First-principles data

## ScF3(100) surface at a six-coordinate site, reaction Sc(OCH3)3* → Sc vacancy + Sc(OCH3)3(g) at a top Sc atom (originally bonded to 6 F), 1.62 nm² supercell
ωB97M-V//r2SCAN+rVV10 results
remark: not checked against measurements; includes a rearrangement of the surface; the vacancy's form may be peculiar to r2SCAN+rVV10
etch product desorption energy: 4.88 eV

## diamond-cubic Ge [Fd-3m], N_Ge–In_Ge, at the measured lattice, charge -1, spin 1/2, about C3v symmetry, nucleus: Ge with 1 N at 2.06 Å and 3 Ge at 2.49 to 2.51 Å, with the most spin, mean of 3 alike
DD-PBE0 on HSE06 geometries results
remark: the cell is far too small for this state; sensitive to the k-mesh
Voronoi spin population of the atom: 0.061 electrons

## elementary step SiH3N(CH3)2* → SiH2N(CH3)2* + H* on NiSi(111) (Ni/Si termination, N(CH3)2 precoverage 3.5 nm⁻²), supercell area of 1.16 nm²
harmonic transition-state theory on RPBE//rev-vdW-DF2 results
remark: the barrier may be far too high, as the path may not begin at the reactant's lowest pose; getting through the layer probably has a higher barrier; may be too fast, as any rise to the separated fragments isn't counted
log10(reaction probability per collision from the gas) at 300 °C, site blocking by the layer ignored: -22.3

## Ge3≡Ge• dangling bond near the SiO2/Ge(001) interface, 1.1 Å into the Ge from interface 2, total charge +1, reaction: Ge-H → bare Ge + H in a nearby bond
HSE06 results
remark: one path at one site in one model; the products have a lower arrangement; a carrier stays in the bands, so the reacting atoms have another charge; not checked against measurements
ETS − EFS: 0.57 eV
energy of the final state relative to the initial state: 1.39 eV

## clean TiN(111) surface with titanium termination, etch step HF(g) → F (on 3 Ti) + H (on 3 Ti) (HF breaking its H-F bond), 0.93 nm² supercell
r2SCAN+rVV10 results
remark: not checked against measurements; its electronic state is in doubt; r2SCAN+rVV10's magnetism here may be an artefact
pre-reaction adsorption energy, negative for a bound state: -0.56 eV
reaction energy from the separated reactants to the product: -3.79 eV

## Si2N2O [Cmc21], Sc on Si's site, in its lowest form at each charge
DD-r2SCAN results
remark: the supercell may bias an open shell's anisotropy; not checked against measurements
lowest eigenvalue of the elastic dipole tensor in charge state 0 (positive for lattice expansion): 2.5 eV
middle principal value of the elastic dipole tensor Pij at q = 0 (positive = expands the crystal): 15.4 eV
highest principal component of the elastic dipole tensor, P_max (charge state 0, positive for expansion of the host): 17.8 eV

## bare monoclinic WO3(001), band of the W-O stretch of O bonded to Mo and W (mixed with the Mo-O stretch of O bonded to Mo and W; Mo-Cl stretch of Cl bonded to Mo; one mode per cell) at the reacting site after the step MoO2Cl2 → MoO2Cl* + Cl*, 1.1 nm² cell
r2SCAN+rVV10 results
remark: the product may have lower forms
mean length of the bonds involved in the stretch: 1.926 Å
Cartesian interatomic force constant along the bond: 9.3 eV/Å²

## cubic diamond (C), Sc_C, charge 0, spin 1/2, about Cs symmetry, nucleus: Sc with 12 C at 1.86 to 2.64 Å, part of the defect, 1.86 Å from the atom with the most spin
HSE06 results
remark: transition-metal guests' couplings missed their lab check; the orbital term is left out, and may be large
Fermi contact hyperfine coupling of ⁴⁵Sc: -12.1 MHz
anisotropic hyperfine constant b of ⁴⁵Sc (A∥ = a + 2b): 66.2 MHz

## uncovered (110) face of molybdenum, band of the bend of SiH bonded to three Mo (the lower in wavenumber of 2 such; one mode per cell) at the reacting site before the step Cl* + SiH3* → SiH3Cl (earlier: SiH3Cl dissociates at its bond to Cl), 1.1 nm² surface cell
rev-vdW-DF2 results
remark: not checked against measurements
IR intensity per cell with the field normal to the surface: 2.9 km/mol

## aqueous ScCl2(H2O)-OSc(OH)2(H2O) + HF2⁻ reaction (Sc–O cleavage, Sc2O3 cluster model), 1 M etchant, 3 extra explicit solvent waters, competing path to the lowest found, bond from metal to incoming group forms first
LC-ωPBE-D3(BJ)/SMD//B3LYP-D4 results
remark: this method missed its lab check; the metal has fewer neighbors than in many solids, so may react far more easily than its film; the metal may hold too few waters; ωB97M-V's barriers on metals are below measured ones; forms with a further bridge, which can be much lower, were left out
largest free energy barrier at 25 °C measured from the reactants or any preceding minimum: 51.4 kJ mol⁻¹

## Fe-doped rocksalt AlN with 8.33% of the cation sites substituted, unstressed, disorder represented by a single Al44Fe4N48 quasirandom cell
HSE06 on r2SCAN+rVV10 geometries results
remark: the same calculation in r2SCAN+rVV10 missed its lab check; a structure wasn't relaxed in its final electronic state; an electronic state is unsure
energy difference from the wurtzite phase, E − E_wurtzite: 297.6 meV per formula unit

## S-doped cubic BN (F-43m) with 1.56% of the N sites substituted (1.3×10²¹ cm⁻³), neutral dopants on a regular lattice, r2SCAN cell of the dopant-free crystal, SOC off
TASK on r2SCAN geometries results
remark: the same calculation in HSE06 missed its lab check
optical effective mass of the undoped host in the rigid-band approximation at the same electron concentration: 0.397 m₀
unscreened plasma energy Ep for an equal density of conduction electrons in the frozen band structure of the undoped crystal: 2.15 eV

## monoclinic Ga2O3, Ti_Ga, charge 0, spin 1/2, on the Ga site with 6 O at a mean 2.00 Å, about Cs symmetry, nucleus: O with 2 Ga at 1.82 to 1.93 Å and 1 Ti at 2.01 Å, 2.01 Å from the atom with the most spin, mean of 2 alike
DD-PBE0 on HSE06 geometries results
isotropic ¹⁷O hyperfine constant A_iso: 5.07 MHz
¹⁷O anisotropic HFCC A_aniso (A∥ = A_iso + 2A_aniso): -2.22 MHz
¹⁷O NQCC: -3.92 MHz
Voronoi spin population of the atom: 0.019 electrons

## non-crystalline In–Ga–Zn oxide with [In]:[Ga]:[Zn] = 3:2:1, O atom (bonded to 1 In and 2 Zn at 1.89 to 2.00 Å), defect-free, melt-quenched sample 8
LAK on r2SCAN geometries results
remark: such values missed their lab check; a learned potential made the glass; the sign means little, as η is near 1
nuclear quadrupole coupling constant C_Q of ¹⁷O: 4.01 MHz

## Al2SiO5/GaN(0001) interface with a nearby oxygen vacancy, 4.0 Å on the Al2SiO5 side of interface 1 (Ga-face GaN(0001)/a-Al2SiO5), 2 Al + 1 Si coordinated site
HSE06 results
remark: one site in one model; a metastable level; a nearby site is lower; a lower state of another sort isn't counted; includes a wider rearrangement of the stack; this method missed its lab check; includes rebonding
defect transition level above the valence band of GaN for charge 0 → +1, without lattice relaxation after the transition: 0.22 eV
relaxation energy after the vertical transition from charge 0 to +1: 1.92 eV
ΔQ (+1/0): 16.2 amu^½ Å

## h-BN, Si_B–Al_B, at the measured lattice, charge 0, spin 1/2, about C1 symmetry, nucleus: N with 2 B at 1.43 to 1.44 Å and 1 Si at 1.71 Å, 1.71 Å from the atom with the most spin
DD-PBE0 on HSE06 geometries results
isotropic hyperfine parameter A_iso of ¹⁴N: 18.5 MHz
¹⁴N anisotropic hyperfine constant b (A∥ = a + 2b): 2.88 MHz
¹⁴N nuclear quadrupole coupling constant: -1.02 MHz
Voronoi spin population of the atom: 0.054 electrons